{"compound": "AcVO4", "space_group": "P2_1/c, no. 14", "system": "temperature: 600, mass of: Ac, mass: 138.9", "method": "Boltzmann equation in r2SCAN+U, with Ac's mass set to 138.9", "directionally averaged κ_L at 600 K from the r2SCAN+U phonon BTE with one element's mass altered [W m⁻¹ K⁻¹]": 1.58, "maximum directional κ_lat at T = 600 K from the phonon BTE with r²SCAN+U force constants and an artificial mass for one element [W m⁻¹ K⁻¹]": 1.83, "lattice thermal conductivity along the least conductive direction at 600 K (BTE, r2SCAN+U, atomic mass of one element modified) [W m⁻¹ K⁻¹]": 1.42, "lattice thermal conductivity anisotropy ratio κ_max/κ_min at 600 K (BTE, r2SCAN+U, one element's mass changed)": 1.29, "r2SCAN+U BTE mean phonon thermal conductivity κ_ph at 600 K with no isotope disorder and the mass of one element substituted [W m⁻¹ K⁻¹]": 1.58, "r2SCAN+U BTE mode-averaged phonon linewidth normalized by frequency at 600 K with mass substitution on one element [%]": 5.34}